First-principles data

formula; system; functional; remark; result
additional cobalt atom in the amorphous GeSe2 matrix; lowest-energy site per supercell, averaged over supercells; PBEsol on r2SCAN geometries; "not checked against measurements; a learned potential made the glass; the guest binds to a flaw of the glass in some cells; this method may prefer other sites; inside a band"; E(+/0) - E_VBM -0.10 eV
amorphous In-Ga-Zn-O (In:Ga:Zn = 3:1:2); "O atom (bonded to 1 In and 3 Zn; 3.82 Å from the defect) at interstitial H (charge +1; as a hydroxyl; nearest metals Zn at 2.2 Å, Ga at 2.5 Å, In at 2.6 Å, In at 2.9 Å and In at 2.9 Å)"; HSE06 on r2SCAN geometries; "such values missed their lab check; a learned potential made the glass"; ¹⁷O quadrupolar coupling constant C_Q 2.65 MHz